When a Ca dopant on a Si site in 4H-silicon carbide (4H polytype, charge +1, spin 3/2, on the quasi-cubic site of Si, about Cs symmetry, nucleus: C with 4 Si at 1.86 to 1.90 Å, 5.54 Å from the atom with the most spin, mean of 2 alike) is calculated with HSE06 (remark: a state with opposed spins is lower; the ground state is unsure), the principal ¹³C hyperfine value (smallest in size) is 0.54 MHz, the principal ¹³C hyperfine value (middle in size) is 0.66 MHz, the principal ¹³C hyperfine value (largest in size) is 7.95 MHz and the core-polarization part of the isotropic ¹³C hyperfine coupling is -2.71 MHz.
We ran HSE06 on Sn on C's site next to a vacancy of C in C (Fd-3m) (charge -1, spin 1/2, about C2h symmetry, nucleus: C with 4 C at 1.51 to 1.55 Å, 1.51 Å from the atom with the most spin, mean of 4 alike) and found that its principal ¹³C hyperfine value (smallest in size) is -6.44 MHz, its principal ¹³C hyperfine value (middle in size) is -7.66 MHz, its principal ¹³C hyperfine value (largest in size) is -8.21 MHz and its core-polarization part of the isotropic ¹³C hyperfine coupling is 0.63 MHz.